DFT results

- layered hexagonal AlN co-doped with 16.7 cat% Ca and 16.7 cat% Sn, held flat, zero stress, one Al32Ca8Sn8N48 special quasirandom structure (SQS): r²SCAN+rVV10 volume per cation site 23.01 Å³, c/a ratio 1.276
- RhCl(CO)2(ads) → Rh(CO)2(ads) + Cl(ads) on Rh(111) at an Al precoverage of 11.9 nm⁻², 1.01 nm² surface supercell: r²SCAN+rVV10//rev-vdW-DF2 (remark: the same calculation in rev-vdW-DF2 missed its lab check on clean surfaces' barriers; the search may have missed a lower arrangement of the layer; the slab's lower magnetic state isn't used) energy of the transition state relative to the gas-phase reactant -4.39 eV, energy of the transition state less that on the clean surface, both relative to the gas -0.51 eV
- Al(C2H5)2(EtCp) adsorbed on Al-terminated NiAl(100): detailed balance with unit sticking on rev-vdW-DF2 (remark: this method missed its lab check on binding energies; an adsorbate's ring lies on the surface, and has nearly left its metal; some starts fell apart, so it may be short-lived) log10 of the desorption rate constant in s⁻¹ (200 °C) -10.7, log10 of the desorption rate constant in s⁻¹ (300 °C) -5.2, log10 of the desorption rate constant in s⁻¹ (400 °C) -1.4
- NiI2 on Al-terminated Ni2Al3(10-11): optB88-vdW//rev-vdW-DF2 (remark: the same calculation in rev-vdW-DF2 missed its lab check) adsorption energy (negative if bound) -5.61 eV, formation energy (against Ni(s), HI(g) and H2(g)) -4.88 eV
- monoclinic hafnia (space group P21/c), Si_Hf–Mg_Hf pair, charge -1, spin 1/2, about C1 symmetry, nucleus: Hf with 7 O at 2.06 to 2.24 Å, 3.06 Å from the atom with the most spin: DD-PBE0 on HSE06 geometries (remark: this charge is never the stable one) net spin on the atom (in its Voronoi cell) -0.004 electrons
- rutile-phase TiO2 containing 1 Er in place of Ti and 1 F in place of O per 8 formula units, Cm symmetry, lowest in energy of the configurations tested, zero-stress cell, axes as in ideal rutile (a ≤ b), single domain at constant strain and 0 K: LDA (remark: the same calculation in r2SCAN+rVV10 missed its lab check; functionals disagree on how polar it is; seems to include a switch that may be irreversible; the cell is polar, so this may be a frozen ferroelectric's response; undoped rutile TiO2 comes out much too soft) polarization induced by 1 MV/cm (along b, in the stiffer sense) 6.16 μC/cm², energy density stored at 1 MV/cm (along b, in the stiffer sense) 3.02 J/cm³, polarization induced by 1 MV/cm (along b, in the softer sense) 16.95 μC/cm², energy density stored at 1 MV/cm (along b, in the softer sense) 5.97 J/cm³
- perovskite CaTiO3 with 1 Bi for Ca and 1 Sc for Ti in 8 formula units, one quasi-random cell, stress-free, space group P1: r²SCAN+rVV10 (remark: not checked against measurements) share of O in the valence band edge 0.80, share of Bi in the valence band edge 0.16, share of Ti in the conduction band edge 0.94
- 4H-silicon carbide, F_i–V_Si pair, at the h site of Si, total magnetic moment 0 μ_B for q = +1 and 1 μ_B for q = 0: HISS (remark: the same atoms are lower as another defect; the spin is unsure; this method missed its lab check) transition level above valence band (+1/0) 0.37 eV, transition level below conduction band (+1/0) 3.31 eV